Simulation summary

| Compound | Case | Method | Remark | ¹¹⁵In quadrupolar coupling constant C_Q [MHz] | η$_Q$ |
|---|---|---|---|---|---|
| a-InGaZnO$_4$ at a low density of 5.53 g/cm³ | In atom (with a share of the trapped electrons; neighbours O at 2.11 and 2.26 Å; nearest metal Ga at 2.91 Å; 2.31 Å from the defect) at an O vacancy holding one H (charge -1; as H on metal; the missing O was bonded to 1 In, 1 Ga and 2 Zn; nearest metals Zn at 1.9 Å, Ga at 1.9 Å, In at 2.3 Å, Zn at 2.4 Å and Ga at 3.5 Å) | r²SCAN | such values missed their lab check, which had only other elements; a learned potential made the glass; it may ionize in a larger cell; metals trap two of the electrons, and in HSE06 such forms are almost never as stable as charge +1; the sign means little, as η is near 1 | -418 | 0.94 |
| amorphous indium gallium oxide with an atomic In:Ga ratio of 1:1 | In atom (bonded to 5 O; 2.57 Å from the defect) at an O vacancy (charge 0; the missing O was bonded to 3 In; nearest metals In at 1.7 Å, In at 1.9 Å, In at 2.6 Å, Ga at 3.4 Å and Ga at 3.5 Å) | r²SCAN | such values missed their lab check, which had only other elements; a learned potential made the glass | 245 | 0.83 |